Within HSEsol, the platinum zinc germanide Pt₂ZnGe₂ (#164) (under 8 GPa pressure) is found to have a density of states N(E) averaged over approximately EF ± 0.2 eV of 0.205 states/eV per atom, a G_VRH of 41.88 GPa, a Hill Young's modulus EH of 117.2 GPa, an elastic stiffness c11 of 220.9 GPa, an elastic stiffness c12 of 156.0 GPa and an elastic stiffness c13 of 181.7 GPa.

Within DFT (PBEsol), the molybdenum zinc oxide MoZnO₂ (#166) is found to have a density of states N(E) averaged over approximately EF ± 0.2 eV of 0.442 states/eV per atom and an average band velocity magnitude at EF of 5.519 10⁵ m/s.

the Ti-Nb-Ru compound Ti₂Nb₃Ru₅ (#123) (under 5 GPa pressure) was studied in DFT (r2SCAN), where its density of states N(E) averaged over approximately EF ± 0.2 eV equals 0.856 states/eV per atom.

the Hf-Zr-Co compound Hf₂ZrCo (#36) was studied in DFT (r2SCAN), where its density of states N(E) averaged over approximately EF ± 0.2 eV equals 1.191 states/eV per atom.

Rh6IrPt (P4/mmm) was studied in LAK, where its density of states N(E) averaged over approximately EF ± 0.2 eV equals 1.220 states/eV per atom.

Within HISS, AuMo₄GeC₂ (#187) (-0.8% uniaxial deformation along [11-20]) is found to have a density of states N(E) averaged over approximately EF ± 0.2 eV of 0.373 states/eV per atom, a strain energy Es of 0.725 meV atom⁻¹ and a uniaxial stress (tension positive) of -2.151 GPa.

MgVN2 (P63/mmc) was studied in MS2, where its density of states N(E) averaged over approximately EF ± 0.2 eV equals 0.166 states/eV per atom, its degree of spin polarisation around EF equals -66.16 % and its largest atomic spin magnetic moment equals 0.884 μ_B.

Within SOGGA, RuPd5 (C2/m) (-1.6% uniaxial strain along [100]) is found to have a density of states N(E) averaged over approximately EF ± 0.2 eV of 1.554 states/eV per atom, a strain energy Es of 2.935 meV atom⁻¹ and a uniaxial stress (tension positive) of -4.169 GPa.

Within DFT (PBEsol), the europium bismuth antimonide Eu₂BiSb₂ (#71) (+2% uniaxial deformation along [010], cell otherwise fixed) is found to have a density of states N(E) averaged over approximately EF ± 0.2 eV of 2.102 states/eV per atom, a degree of spin polarisation around EF of 84.09 %, a largest atomic spin magnetic moment of 6.518 μ_B, a strain energy Es of 3.004 meV atom⁻¹ and a uniaxial stress (tension positive) of 1.717 GPa.

Within HSE12s, the Sc-Cu-Al-Sn compound ScCuAlSn (#47) is found to have a density of states N(E) averaged over approximately EF ± 0.2 eV of 0.251 states/eV per atom, an average band velocity magnitude at EF of 9.068 10⁵ m/s, a G_VRH of 56.29 GPa, a Hill Young's modulus EH of 138.6 GPa, a VRH Poisson's ratio of 0.231 and a vL (polycrystal) of 5.255 km/s.

the Ti-Ir-Ni compound Ti₄IrNi₃ (#166) (under biaxial strain of +1.6% in the (0001) plane, other dimensions fixed) was studied in r2SCAN+rVV10, where its density of states N(E) averaged over approximately EF ± 0.2 eV equals 1.195 states/eV per atom, its strain energy Es equals 9.133 meV atom⁻¹ and its mean in-plane normal stress in the tension-positive convention equals 6.384 GPa.

L12 Ru₃Nb was studied in MGGAC, where its density of states N(E) averaged over approximately EF ± 0.2 eV equals 1.068 states/eV per atom and its average band velocity magnitude at EF equals 5.111 10⁵ m/s.